DFT results

## Na3AgH4O4 in Cm, uniaxially strained by -2.25% along [010]
PBE results
calculated band gap: 1.13 eV